Calculated properties

Sc₂VN₃ (space group P-3m1) / derived from VASP (r2SCAN) and from the RPA on formation and cohesion (on r2SCAN's orbitals) / random-phase approximation energy of formation relative to the DFT value 0.15 eV/atom
CaCuN (space group P4₂/mmc) / derived from VASP (r2SCAN) and from the RPA on formation and cohesion (on r2SCAN's orbitals) / random-phase approximation energy of formation relative to the DFT value 0.08 eV/atom
CuAsF₆ (space group R-3) / derived from our DFT code (r2SCAN) and from the RPA on formation and cohesion (on r2SCAN's orbitals) / random-phase approximation energy of formation relative to the DFT value 0.07 eV/atom
Ce₃HfO₈ (space group Pm-3m) / derived from our DFT code (r2SCAN) and from the RPA on formation and cohesion (on r2SCAN's orbitals) / random-phase approximation energy of formation relative to the DFT value 0.03 eV/atom
zincblende ZnS / derived from our DFT code (r2SCAN) and from the RPA on formation and cohesion (on r2SCAN's orbitals) / random-phase approximation energy of formation relative to the DFT value -0.05 eV/atom
InSb-I / derived from ABINIT (r2SCAN) and from the RPA on formation and cohesion (on r2SCAN's orbitals) / random-phase approximation energy of formation relative to the DFT value 0.09 eV/atom
HfVF₆ (space group Fm-3m) / derived from our DFT code (r2SCAN) and from the RPA on formation and cohesion (on r2SCAN's orbitals) / random-phase approximation energy of formation relative to the DFT value 0.18 eV/atom
TiFe (space group Pm-3m) / derived from our DFT code (r2SCAN) and from the RPA on formation and cohesion (on r2SCAN's orbitals) / random-phase approximation energy of formation relative to the DFT value -0.13 eV/atom
Sc₆ReAs₂ (space group P-62m) / derived from VASP (r2SCAN) and from the RPA on formation and cohesion (on r2SCAN's orbitals) / random-phase approximation energy of formation relative to the DFT value 0.04 eV/atom
InTaF₆ (space group R-3) / derived from VASP (r2SCAN) and from the RPA on formation and cohesion (on r2SCAN's orbitals) / random-phase approximation energy of formation relative to the DFT value 0.16 eV/atom
La₅Rh₃Se₂ (space group P-3m1) / derived from ABINIT (r2SCAN) and from the RPA on formation and cohesion (on r2SCAN's orbitals) / random-phase approximation energy of formation relative to the DFT value 0.16 eV/atom
beta-CuI (space group P6₃mc) / derived from our DFT code (r2SCAN) and from the RPA on formation and cohesion (on r2SCAN's orbitals) / random-phase approximation energy of formation relative to the DFT value -0.12 eV/atom
Sc₄SnO (space group C2/c) / derived from VASP (r2SCAN) and from the RPA on formation and cohesion (on r2SCAN's orbitals) / random-phase approximation energy of formation relative to the DFT value 0.02 eV/atom
FePSe (space group P2₁/c) / derived from our DFT code (r2SCAN) and from the RPA on formation and cohesion (on r2SCAN's orbitals) / random-phase approximation energy of formation relative to the DFT value -0.09 eV/atom
MgHfF6 (space group Fm-3m) / derived from our DFT code (r2SCAN) and from the RPA on formation and cohesion (on r2SCAN's orbitals) / random-phase approximation energy of formation relative to the DFT value 0.08 eV/atom
half-Heusler ScPtSb (space group F-43m) / derived from VASP (r2SCAN) and from the RPA on formation and cohesion (on r2SCAN's orbitals) / random-phase approximation energy of formation relative to the DFT value 0.07 eV/atom